Calculations on trigonal Br6 Cs2 Na1 Ni1 in P-3m1 with r²SCAN+U+rVV10 yield a magnetization M of 0.10 μB per atom.
With r²SCAN+U, we obtain for triclinic Fe2 In1 O6 Sn1 in P1 a magnetization M of 0.10 μB per atom.
Calculations on bonattite (CuSO4·3H2O) with r²SCAN+U yield a magnetization M of 0.07 μB per atom.
Calculations on orthorhombic Al1 Cr5 Nb6 in Immm with r²SCAN yield a magnetization M of 0.14 μB per atom.
Calculations on rhombohedral Ce1 Li1 Po2 in R-3m with r²SCAN+rVV10 yield a magnetization M of 0.00 μB per atom.
With r²SCAN, we obtain for tetragonal Co1 Ir9 Nb2 in P4/mmm a magnetization M of 0.00 μB per atom.
Calculations on AgNiPtO4 in Imma with r²SCAN+U yield a magnetization M of 0.14 μB per atom.
Calculations on tetragonal Ag1 Al1 F6 Na1 in P42nm with r²SCAN yield a magnetization M of 0.00 μB per atom.
Calculations on tetragonal Fe1 Pt6 Sc1 in P4/mmm with r²SCAN yield a magnetization M of 0.65 μB per atom.
With r²SCAN, we obtain for monoclinic Fe1 Mo3 Ta6 in P21/m a magnetization M of 0.00 μB per atom.
Calculations on tetragonal Fe2 Pd9 Ti1 in P4/mmm with r²SCAN yield a magnetization M of 0.76 μB per atom.
With r²SCAN, we obtain for orthorhombic Co6 Cr5 Mn1 in Cmmm a magnetization M of 1.60 μB per atom.
With r²SCAN, we obtain for orthorhombic Co2 Cu1 Zr6 in Immm a magnetization M of 0.00 μB per atom.
Calculations on trigonal Br8 Cu2 Li1 Rb3 in P-3m1 with r²SCAN+rVV10 yield a magnetization M of 0.14 μB per atom.
With r²SCAN, we obtain for trigonal Ag1 Ce1 F6 K1 in P-3 a magnetization M of 0.00 μB per atom.
With r²SCAN, we obtain for monoclinic Cu3 Li1 O6 Ru2 in C2/m a magnetization M of 0.00 μB per atom.
With r²SCAN+U, we obtain for monoclinic Li3 O8 Ti1 V3 in C2/m a magnetization M of 0.13 μB per atom.
Calculations on C14H19N2O2 in Cc with r²SCAN+rVV10 yield a magnetization M of 0.03 μB per atom.
With r²SCAN, we obtain for hexagonal Ga2 Ru3 Y1 in P6/mmm a magnetization M of 0.41 μB per atom.
Calculations on orthorhombic cobalt(II) tellurite (CoTeO3) in Pnma with r²SCAN+U yield a magnetization M of 0.00 μB per atom.
With r²SCAN+U, we obtain for Rb3MoF7 in Cm a magnetization M of 0.18 μB per atom.
Calculations on Ba2Bi2CuZnF14 in C2/c with r²SCAN+U yield a magnetization M of 0.05 μB per atom.
Calculations on Chevrel-phase PuMo6Se8 with r²SCAN yield a magnetization M of 0.00 μB per atom.
With r²SCAN, we obtain for tetragonal Ga4 La1 Ti2 in I4/mmm a magnetization M of 0.00 μB per atom.
Calculations on orthorhombic ordered Ba0.625Sr0.125Ca0.25 in Cmcm with r²SCAN yield a magnetization M of 0.00 μB per atom.
With r²SCAN+U, we obtain for Ba2LaCu2NbO8 in I4/mcm a magnetization M of 0.00 μB per atom.
Calculations on orthorhombic C1 Co2 Ga1 La1 in Cmcm with r²SCAN yield a magnetization M of 0.00 μB per atom.
Calculations on hexagonal Cu1 Ni3 Rh3 in P63/m with r²SCAN yield a magnetization M of 0.86 μB per atom.
Calculations on monoclinic F5 Ni1 Zn1 in C2/c with r²SCAN+U yield a magnetization M of 0.00 μB per atom.
Calculations on orthorhombic Cs4 F10 Fe3 in Cmce with r²SCAN+U yield a magnetization M of 0.00 μB per atom.
Calculations on hexagonal Bi3 Ca2 La3 in P63/mcm with r²SCAN+rVV10 yield a magnetization M of 0.21 μB per atom.
With r²SCAN+U, we obtain for Rb2CeInBr6 in P21/c a magnetization M of 0.10 μB per atom.